Calculated properties

CsRbCdCl4 (I4mm) | r²SCAN+rVV10 | mean Bader basin volume (Cs) 37.7 Å³ | mean Bader basin volume (Rb) 29.6 Å³ | mean Bader basin volume (Cd) 15.2 Å³ | mean Bader basin volume (Cl) 33.0 Å³
tetragonal Y$_4$CoIn$_3$ (P4/mmm) | r2SCAN | mean Bader basin volume (Y) 17.9 Å³ | mean Bader basin volume (Co) 25.3 Å³ | mean Bader basin volume (In) 33.9 Å³